Within transition-state theory on optB88-vdW//r2SCAN+rVV10, the reaction [C4H7O]* + Mo(CO)6 → [C4H7O]Mo(CO)5* + CO at a full inhibitor layer of butanal (bound by butanal → C4H7O* + ½ H2; 4.0 per nm²) on bare W(110) surface (1.48 nm² surface unit cell, gas-phase pressure of 10 Pa) (remark: not checked against measurements; from a constrained structure, not a true saddle; with estimated vibrations) is found to have a log10 of the surface reaction rate constant relative to the adsorbed state, k in s⁻¹, T = 250 °C of -8.1.
The reaction O-[C4H12NSi]* + HfCl4 → O-HfCl3* + [C4H12NSi]Cl at a full inhibitor layer of bis(dimethylamino)dimethylsilane (bound by SiMe2(NMe2)2 + H* → SiC4H12N* + C2H7N; 2.1 per nm²) on amorphous SiO2 with 4.1 OH per nm² (1.45 nm² cell, gas at 10 Pa) was studied in transition-state theory on optB88-vdW//r2SCAN+rVV10 (remark: not checked against measurements; from a constrained structure, not a true saddle; one patch of a glass that a learned potential made; the slab has a lower form; with estimated vibrations), where its log10 of the surface reaction rate constant relative to the adsorbed state, k in s⁻¹, T = 250 °C equals 0.8.
Within transition-state theory on HSE06-D3(BJ)//r2SCAN+rVV10, the reaction O-H* + MoCl5 → O-MoCl4* + HCl at a full inhibitor layer of butylphosphonic acid (bound by BuPO3H2 + OH* → PC4H10O3* + H2O; 4.5 per nm²), less one molecule per cell, on hydroxylated monoclinic ZrO2 (-111) surface with a bridging OH density of 4.5 nm⁻² (1.33 nm² surface unit cell, gas-phase pressure of 10 Pa) (remark: not checked against measurements; an unconfirmed saddle; the reference layer relaxed to a lower form; with estimated vibrations) is found to have a log10 of the surface reaction rate constant relative to the adsorbed state, k in s⁻¹, T = 400 °C of 1.8.
Within transition-state theory on optB88-vdW//r2SCAN+rVV10, the reaction O-H* + PH2(tBu) → O-PH2* + isobutane (PH2(tBu) = (tert-butyl)phosphine) on amorphous Al2O3 with 7.2 OH per nm² (1.11 nm² cell, gas at 10 Pa) (remark: r2SCAN+rVV10 missed its lab check on sticking probabilities; one patch of a glass that a learned potential made; other bonds change too; the slab has a lower form; with estimated vibrations) is found to have a log10 of the surface reaction rate constant relative to the adsorbed state, k in s⁻¹, T = 250 °C of -13.8.
The reaction HfCp(OMe)3 → Hf(OMe)3* + C5H5* (HfCp(OMe)3 = (cyclopentadienyl)trimethoxohafnium) on bare Mo(110) surface (1.12 nm² surface unit cell, gas-phase pressure of 10 Pa) was studied in transition-state theory on optB88-vdW//r2SCAN+rVV10 (remark: r2SCAN+rVV10 missed its lab check on sticking probabilities; from a constrained structure, not a true saddle; with estimated vibrations), where its log10 of the surface reaction rate constant relative to the adsorbed state, k in s⁻¹, T = 250 °C equals 4.1.
Within transition-state theory on optB88-vdW//r2SCAN+rVV10, the reaction HfCp(NMe2)3 → Hf(C5H5)(NMe2)2* + NMe2* (HfCp(NMe2)3 = (cyclopentadienyl)tris(dimethylamido)hafnium) at a full inhibitor layer of 2,2,6,6-tetramethyl-3,5-heptanedione (enol) (bound by Hthd → C11H19O2* + ½ H2; 1.9 per nm²) on bare Ru(0001) surface (1.57 nm² surface unit cell, gas-phase pressure of 10 Pa) (remark: not checked against measurements; from a constrained structure, not a true saddle; the inhibitors move aside, over an unknown barrier; with estimated vibrations) is found to have a log10 of the surface reaction rate constant relative to the adsorbed state, k in s⁻¹, T = 250 °C of -31.3.
Within transition-state theory on rev-vdW-DF2//r2SCAN+rVV10, the reaction MoCl5 → MoCl5* (between the inhibitors) at a full inhibitor layer of methanethiol (bound by MeSH → CH3S* + ½ H2; 6.2 per nm²) on clean (100)-oriented TiN surface (1.78 nm² surface unit cell, gas-phase pressure of 10 Pa) (remark: not checked against measurements; from a constrained structure, not a true saddle; its electronic state is in doubt; the adsorbed precursor is ionized, so this holds only at about one per cell; the top may be a constrained point on the way into the layer; with estimated vibrations) is found to have a log10 of the surface reaction rate constant relative to the adsorbed state, k in s⁻¹, T = 400 °C of 9.1.
Within transition-state theory on HSE06-D3(BJ)//r2SCAN+rVV10, the reaction [CH3O3S]* + HfCl4 → Cl* + [CH3O3S]HfCl3 at a full inhibitor layer of methanesulfonic acid (bound by MeSO3H + NH2* → CH3SO3* + NH3; 3.4 per nm²), less one molecule per cell, on amorphous Si3N4 with 4.3 NH2 and 4.3 NH per nm² (1.16 nm² cell, gas at 10 Pa) (remark: not checked against measurements; its edge-sharing tetrahedra may be unusually reactive; one patch of a glass that a learned potential made; the slab has a lower form; with estimated vibrations) is found to have a log10 of the surface reaction rate constant relative to the adsorbed state, k in s⁻¹, T = 250 °C of -5.8.
The reaction HfCl4 → HfCl3* + Cl* at a full inhibitor layer of hexafluoroacetylacetone (enol) (bound by Hhfac → C5HO2F6* + ½ H2; 2.7 per nm²) on bare Cu(111) (1.48 nm² cell, gas at 10 Pa) was studied in transition-state theory on rev-vdW-DF2//r2SCAN+rVV10 (remark: not checked against measurements; from a constrained structure, not a true saddle; the inhibitors move aside, over an unknown barrier; the top may be a constrained point on the way into the layer; with estimated vibrations), where its log10 of the surface reaction rate constant relative to the adsorbed state, k in s⁻¹, T = 250 °C equals 3.9.
The reaction HfCl4 → HfCl3* + Cl* at a full inhibitor layer of 3-hexyne (bound by hexyne + H* → C6H11*; 2.5 per nm²) on amorphous HfO2 surface with an OH density of 6.7 nm⁻² (1.19 nm² surface unit cell, gas-phase pressure of 10 Pa) was studied in transition-state theory on HSE06-D3(BJ)//r2SCAN+rVV10 (remark: not checked against measurements; a lower path may exist; from a constrained structure, not a true saddle; includes a rearrangement of the surface; one patch of a glass that a learned potential made; the top may be a constrained point on the way into the layer; with estimated vibrations), where its log10 of the surface reaction rate constant relative to the adsorbed state, k in s⁻¹, T = 250 °C equals -2.3.
Within transition-state theory on rev-vdW-DF2//r2SCAN+rVV10, the reaction MoO2Cl2 → MoO2Cl* + Cl* at a full inhibitor layer of butanethiol (bound by BuSH + OH* → C4H9S* + H2O; 5.2 per nm²), less one molecule per cell, on amorphous InGaZnO4 surface with an OH density of 6.9 nm⁻² (1.16 nm² surface unit cell, gas-phase pressure of 10 Pa) (remark: not checked against measurements; from a constrained structure, not a true saddle; one patch of a glass that a learned potential made; the slab has a lower form; the top may be a constrained point on the way into the layer; with estimated vibrations) is found to have a log10 of the surface reaction rate constant relative to the adsorbed state, k in s⁻¹, T = 400 °C of 12.7.